Calculated properties

LDA predicts that ordered Mg5Al1.5In0.5 in No. 8 has a density of states within about 0.4 eV of the Fermi level of 0.353 states/eV per atom.

LDA predicts that Ge substituting for Si in NiSi in Pmmn (1 in 16) has a density of states within about 0.4 eV of the Fermi level of 0.295 states/eV per atom.

r2SCAN predicts that Ga replacing Si (site 1 of 8) in Si8C7Ge in No. 6 (1 in 16) has a density of states within about 0.4 eV of the Fermi level of 0.014 states/eV per atom.

PBE gives Hf3Zr4ON6 in P1 (far pair) a density of states within about 0.4 eV of the Fermi level of 0.331 states/eV per atom.

optB88-vdW gives Zn replacing Fe (site 3 of 4) in Fe5Ni3 intermetallic in No. 21 (under +2% of biaxial strain in the (001) plane ({110} on the underlying cubic axes), 20% Zn) a density of states within about 0.4 eV of the Fermi level of 0.923 states/eV per atom, a spin polarisation near the Fermi level of -48.09 %, a net spin moment of the cell of 11.55 μB and a largest spin moment on one atom of 2.525 μB.

PBEsol predicts that Si2CGe in R3m (remark: doubtful) has a density of states within about 0.4 eV of the Fermi level of 0.254 states/eV per atom.

PBEsol predicts that Pb8C6SnGe in No. 216 has a density of states within about 0.4 eV of the Fermi level of 0.312 states/eV per atom.

MS2 gives C substituting for N (1-fold site) in GaAlNAs in P3m1 (25% C) a density of states within about 0.4 eV of the Fermi level of 0.153 states/eV per atom.

LAK gives CsCl-type MnPd a density of states within about 0.4 eV of the Fermi level of 0.386 states/eV per atom, a spin polarisation near the Fermi level of -38.30 % and a largest spin moment on one atom of 4.108 μB. As measured, MnPd (CuAuI type, P4/mmm) has an ordered moment of 4.4 μB (for Mn, 298 K, neutron diffraction).

r2SCAN gives the neutral C vacancy (site 3 of 3) in tantalum carbide (Ta8C5) in No. 166 (26-atom cell) a density of states within about 0.4 eV of the Fermi level of 0.475 states/eV per atom.

r2SCAN gives N replacing C (site 1 of 2) in zirconium aluminum carbide (Zr5Al2C3) in No. 166 (1 in 9) a density of states within about 0.4 eV of the Fermi level of 0.290 states/eV per atom.

optB86b-vdW gives neutral H in an interstitial position in Li3Ag intermetallic in No. 225 (32-atom cell) a density of states within about 0.4 eV of the Fermi level of 0.345 states/eV per atom.

PBEsol gives hexagonal nickel selenide a density of states within about 0.4 eV of the Fermi level of 0.690 states/eV per atom.

LDA predicts that the neutral N vacancy in ordered Hf0.5Ti0.5N in No. 187 (36-atom cell) has a density of states within about 0.4 eV of the Fermi level of 0.328 states/eV per atom.

PBE+D3(BJ) gives vanadium replacing Nb in niobium tungsten sulfide (NbWS4) in No. 187 (1 in 4) a density of states within about 0.4 eV of the Fermi level of 0.338 states/eV per atom, a spin polarisation near the Fermi level of -7.76 %, a net spin moment of the cell of 1.646 μB and a largest spin moment on one atom of 0.732 μB.

r2SCAN predicts that the neutral Nb vacancy in zirconium niobium molybdenum nitride (Zr2NbMoN4) in No. 25 (32-atom cell) has a density of states within about 0.4 eV of the Fermi level of 0.327 states/eV per atom.

PBE gives Pd3Li3Al2 intermetallic in No. 25 a density of states within about 0.4 eV of the Fermi level of 0.404 states/eV per atom.

AM05 predicts that geversite (platinum diantimonide) has a density of states within about 0.4 eV of the Fermi level of 0.188 states/eV per atom.

PBEsol predicts that Ta2W2C3N in Fmm2 (remark: doubtful) has a density of states within about 0.4 eV of the Fermi level of 0.339 states/eV per atom.

PBE+D3(BJ) predicts that the neutral Se vacancy (next to 3 Nb) in MoNbS2Se2 in No. 156 (24-atom cell) (remark: doubtful) has a density of states within about 0.4 eV of the Fermi level of 0.258 states/eV per atom.

r2SCAN gives Sn replacing Al in molybdenum aluminum boride (MoAlB) in No. 15 (1 in 10) a density of states within about 0.4 eV of the Fermi level of 0.226 states/eV per atom.

PBE gives Ni substituting for Pt in Mg2PtSi in P63/mmc (1 in 8) a density of states within about 0.4 eV of the Fermi level of 0.221 states/eV per atom.

PBEsol predicts that a neutral Co-on-Al antisite defect (8-fold site) in RuCo3Al4 intermetallic in No. 123 (32-atom cell) has a density of states within about 0.4 eV of the Fermi level of 0.629 states/eV per atom, a spin polarisation near the Fermi level of -13.73 % and a largest spin moment on one atom of 1.733 μB.

LDA gives Li replacing Cu in θ-CuAl2 in No. 140 (1 in 8) a density of states within about 0.4 eV of the Fermi level of 0.338 states/eV per atom.

r2SCAN predicts that In6PSb5 in No. 164 has a density of states within about 0.4 eV of the Fermi level of 0.531 states/eV per atom.

r2SCAN gives Cl replacing S (site 6 of 7) in ordered GeS1.4Se0.6 in No. 156 (14.3% Cl) a density of states within about 0.4 eV of the Fermi level of 0.205 states/eV per atom.

AM05 gives B2 PdAl a density of states within about 0.4 eV of the Fermi level of 0.311 states/eV per atom.

PBEsol gives a neutral monovacancy in bcc rubidium (32-atom cell) a density of states within about 0.4 eV of the Fermi level of 0.885 states/eV per atom.

PBEsol gives C replacing N (next to 6 Zr) in hafnium zirconium nitride (HfZr2N3) in No. 164 (8.33% C) a density of states within about 0.4 eV of the Fermi level of 0.300 states/eV per atom.

PBEsol gives Pt replacing Pd (12-fold site) in palladium indium arsenide (Pd5InAs) in No. 123 (1 in 20) a density of states within about 0.4 eV of the Fermi level of 0.216 states/eV per atom.

PBE predicts that the neutral Ti vacancy in titanium tantalum carbide (TiTaC2) in No. 166 (32-atom cell) has a density of states within about 0.4 eV of the Fermi level of 0.256 states/eV per atom.

optB86b-vdW gives a neutral Ti-on-S antisite defect (next to 3 Ti) in titanium platinum sulfide (TiPtS4) in No. 164 (24-atom cell) a density of states within about 0.4 eV of the Fermi level of 0.567 states/eV per atom.